Within PBE0-D3(BJ)//ωB97X-D3(BJ), the gas-phase silylation Rh(MeCp)(chd) + SiH4 → Rh(SiH3)(chd) + MeCpH (MeCpH: 1-methylcyclopentadiene, chd: 1,3-cyclohexadiene) (remark: not checked against measurements) is found to have an enthalpy of reaction at 298 K of 190.0 kJ/mol. the gas-phase abstraction Ru(EtCp)(dmpd) + F → Ru(cyclo[C(CHCH3)CHCHCHCH])(dmpd) + HF (dmpd: 2,4-dimethylpentadienyl) was studied in r2SCAN-D4//ωB97X-D3(BJ) (remark: the same calculation in ωB97M-V missed its lab check on transition metals' reaction enthalpies), where its enthalpy of reaction at 298 K equals -204.4 kJ/mol. Within r2SCAN-D4//ωB97X-D3(BJ), the gas-phase ligand exchange ZrF4 + BCl3 → ZrClF3 + BCl2F (remark: not checked against measurements) is found to have an enthalpy of reaction at 298 K of -38.3 kJ/mol. Within ωB97M-V//ωB97X-D3(BJ), the gas-phase protolysis Ir(acac)(CO)2 + CH3CH(CH3)OH → Ir(CH3CH(CH3)O)(CO)2 + Hacac (Hacac: acetylacetone (enol), acac: acetylacetonate) (remark: this method missed its lab check on transition metals' reaction enthalpies) is found to have an enthalpy of reaction at 298 K of 142.7 kJ/mol, a reaction Gibbs free energy (T = 100 °C, p = 1 bar) of 131.0 kJ/mol, a reaction Gibbs free energy (T = 200 °C, p = 1 bar) of 128.3 kJ/mol, a reaction Gibbs free energy (T = 300 °C, p = 1 bar) of 125.7 kJ/mol and a reaction Gibbs free energy (T = 400 °C, p = 1 bar) of 123.3 kJ/mol. WO2(CH3)Cl + Al(CH3)3 → WO2(CH3)2 + Al(CH3)2Cl (gas-phase ligand exchange) was studied in r2SCAN-D4//ωB97X-D3(BJ) (remark: not checked against measurements), where its enthalpy of reaction at 298 K equals -31.9 kJ/mol. Within ωB97M-V//ωB97X-D3(BJ), the gas-phase ligand exchange InF3 + SiH2I2 → InF2I + SiH2FI (remark: not checked against measurements) is found to have an enthalpy of reaction at 298 K of -150.6 kJ/mol, a reaction Gibbs free energy (T = 100 °C, p = 1 bar) of -154.9 kJ/mol, a reaction Gibbs free energy (T = 200 °C, p = 1 bar) of -156.0 kJ/mol, a reaction Gibbs free energy (T = 300 °C, p = 1 bar) of -157.1 kJ/mol and a reaction Gibbs free energy (T = 400 °C, p = 1 bar) of -158.1 kJ/mol. the gas-phase abstraction Nb(CH3O)5 + Cl → Nb(CH3O)4(HCHO) + HCl was studied in ωB97M-V//ωB97X-D3(BJ) (remark: this method missed its lab check on transition metals' reaction enthalpies), where its enthalpy of reaction at 298 K equals -44.6 kJ/mol, its reaction Gibbs free energy (T = 100 °C, p = 1 bar) equals -56.3 kJ/mol, its reaction Gibbs free energy (T = 200 °C, p = 1 bar) equals -59.6 kJ/mol, its reaction Gibbs free energy (T = 300 °C, p = 1 bar) equals -63.1 kJ/mol and its reaction Gibbs free energy (T = 400 °C, p = 1 bar) equals -66.7 kJ/mol. the gas-phase ligand exchange Sc(Me-amd)3 + BH3 → ScH(Me-amd)2 + BH2N(C(CH3)(NCH3))(CH3) (Me-amd: N,N'-dimethylacetamidinate) was studied in PBE0-D3(BJ)//ωB97X-D3(BJ) (remark: not checked against measurements), where its enthalpy of reaction at 298 K equals 30.0 kJ/mol. the protolytic cleavage of a ligand from RhCl(PF3)2 by (CH3)3CNH2 yielding Rh((CH3)3CNH)(PF3)2 and HCl in the gas phase was studied in ωB97M-V//ωB97X-D3(BJ) (remark: this method missed its lab check on transition metals' reaction enthalpies), where its enthalpy of reaction at 298 K equals 76.0 kJ/mol, its reaction Gibbs free energy (T = 100 °C, p = 1 bar) equals 88.7 kJ/mol, its reaction Gibbs free energy (T = 200 °C, p = 1 bar) equals 92.6 kJ/mol, its reaction Gibbs free energy (T = 300 °C, p = 1 bar) equals 96.5 kJ/mol and its reaction Gibbs free energy (T = 400 °C, p = 1 bar) equals 100.4 kJ/mol.